formula & symmetry & theory & result \\
\hline
Sr4HfTi3O12 & Cmmm & r2SCAN+rVV10 & net magnetic moment μ 0.00 μ_B/atom \\
Ta5W2 & R-3m & r2SCAN & calculated band gap 0.00 eV \\